| Formula | Space group | System | Theory | Work function φ [eV] |
|---|---|---|---|---|
| Pt-Sn compound Pt₂Sn | I4/mmm, No. 139 | (111) facet | r²SCAN | 4.7 |